Calculated properties

a Ge dangling bond (backed by two Ge and one O) near the interface of GeO2 on Ge(001), 0.8 Å into the Ge from interface 1 by HSE (remark: one site in one model; one charge is only metastable; this method failed its lab check on Si and SiC) => defect level for the vertical transition from charge +1 to 0, measured from the germanium valence band edge 0.42 eV, energy gained by relaxing the defect in charge state 0 from the geometry of charge state +1 0.46 eV, ΔQ (+1/0) 5.6 amu^½ Å
Ge dangling-bond defect of the Ge_2O≡Ge type near the interface of HfO₂ on Ge(001), 0.3 Å deep in Ge, interface 2, bottom Ge(001)/HfO₂ interface by HSE (remark: one site in one model; this method failed its lab check on Si and SiC) => defect level for the vertical transition from charge 0 to -1, measured from the germanium valence band edge 0.49 eV, energy gained by relaxing the defect in charge state -1 from the geometry of charge state 0 0.46 eV, ΔQ (0/-1) 4.6 amu^½ Å